Simulation summary

Calculations on Pb3SnSe4 (P4/mmm) (+2.4% uniaxial strain along [110]) with GGA-PBE yield an a of 4.412 Å, a c-axis lattice parameter of 12.38 Å, a ρ$_{calc}$ of 7.281 g cm⁻³, a nearest-neighbor distance averaged over all atoms of 3.067 Å, a distance from tin to the closest atom in its first coordination shell of 3.048 Å and a maximum distance from Sn to its first-shell neighbors of 3.159 Å.

With rVV10, we obtain for Al$_4$B$_4$N$_7$P (Pm) a formation energy of -0.81 eV atom⁻¹.

Measurements on ZnO (P63mc) find a formation enthalpy of -350.46 kJ/mol (single crystal, 298.15 K, calorimetry). Calculations on B3 ZnO with GGA-PBE yield a formation energy of -1.41 eV atom⁻¹.

Calculations on LaIr3Si2 (P6/mmm) (at 5 GPa) with GGA-PBEsol yield a theoretical bandgap energy of 0.00 eV.

Experiment gives AgAsSe2 (phase not stated) a formation enthalpy of -54.4 kJ/mol, or -0.141 eV/atom (298 K, EMF). Calculations on AgAsSe2 (R-3m) with DFT-LDA yield a formation energy of -0.10 eV atom⁻¹.

Measurements on unstrained BiFeO3 (R3c) find an ordered moment of 3.8 μB (for Fe, approximate). With DFT-LDA, we obtain for rhombohedral BiFeO3 (R3c) (+3% uniaxial strain along [0001]) (remark: not the ground state) an average DOS within approximately ±0.2 eV of the Fermi level of 0.744 states/eV per atom, a spin polarization near E$_F$ of -50.61 % and a highest spin moment of any atom of 3.500 μB.

Calculations on HfGeSi (C2/c) with PET-OMat-S (machine-learned potential) (remark: without LO-TO splitting) yield a highest-frequency Γ mode without LO–TO splitting of 320 cm-1.

With GGA-PBE, we obtain for Al$_6$GaAs$_6$Sb (R3m) (-1% biaxial strain in the (0001) plane) a ΔE vs. the undeformed cell of 2.252 meV/atom and a half-trace of the in-plane stress tensor (compression negative) of -1.468 GPa.

With GGA-PBEsol, we obtain for SnAg$_2$Au (Fm$\bar{3}$m) (on the lattice of LiAg2Sn) (remark: without LO-TO splitting) a highest-frequency Γ mode without LO–TO splitting of 148 cm-1.

Calculations on GaInSb$_2$ (P3m1) with DFT-LDA yield a volume of 30.8 Å³ per atom.

With PW91, we obtain for Bi4Ti3O12 (C2/m) (at 12 GPa) a theoretical E$_g$^dir of 2.557 eV.

With MACE-MPA-0 (machine-learned potential), we obtain for Ce2CoAgIn (Pmc21) a B$_0$ of 66 GPa.

Calculations on Ca3ZrHf2O9 (P4/mmm) with SevenNet-0 (machine-learned potential) yield a volume of 14.0 Å³ per atom.

With SCAN, we obtain for SnGe$_4$ (R3m) a volume of 25.3 Å³ per atom.

Calculations on LiGaO2 (P41212) with GGA-PBEsol yield a m$_h$* (harmonic average over directions) of 1.681 m0.

With PBE+D3(BJ), we obtain for MgCdPI (P3m1) (-0.5% biaxial strain in the (0001) plane) a volume of 30.3 Å³ per atom.